DFT results

At the SevenNet-l3i5 (machine-learned potential) level, ZrTiPd (P4/mmm) shows an atomic volume of 18 Å³ per atom.
According to HSE06 hybrid DFT, CdHgSeTe (R3m) has a calculated min. direct gap of 0.189 eV.
According to HSE06 hybrid DFT, Eu₂Ag₂Al (Immm) has a calculated band gap of 0.0 eV.
At the HSE06 hybrid DFT level, Pt₇Ni (Fm-3m) (remark: doubtful) shows a density of states within about 0.2 eV of the Fermi energy of 0.736 states/eV per atom.
According to r2SCAN meta-GGA, ScAlO₃ (scandium aluminate) (R-3) has a softest optical mode frequency at q = 0 (negative if unstable) of 237.3 cm^-1, a direction-averaged lattice contribution to the thermal conductivity at room temperature of 15.11 W m-1 K-1, an in-plane (⊥ c) lattice thermal conductivity at room temperature of 14.85 W m-1 K-1, a c-axis κ_lat at room temperature of 15.62 W m-1 K-1 and an isotopically pure lattice thermal conductivity κ_pure at room temperature, averaged over x, y and z of 15.12 W m-1 K-1.
According to PET-OMat-S (machine-learned potential), Pb₃Ge₅ (Amm2) (under biaxial strain of +2.25% in the (010) plane) (remark: doubtful: it relaxed to a cell whose proportions differ from the given one's by over 8%; without LO-TO splitting) has a highest-frequency Γ mode without LO–TO splitting of 245 cm^-1.
At the HISS level, Ge₆SiC (R3m) (uniaxial ε_[0001] = +1%, ε⊥ = 0) shows a density of states within about 0.2 eV of the Fermi energy of 0.039 states/eV per atom, a strain energy of 1.419 meV/atom and a uniaxial stress (tension positive) of 2.297 GPa.
At the DFT (PBEsol) level, CaNi₂Ga (P6₃/mmc) shows a softest optical mode frequency at q = 0 (negative if unstable) of 45.42 cm^-1, an ab-plane electron-phonon resistivity at room temperature of 8.879 micro-ohm cm, an e-ph resistivity at room temperature (I ∥ c) of 37.11 micro-ohm cm, an electron-phonon coupling constant λ of 0.322 and a conduction-electron mean free path at room temperature of 8.444 nm.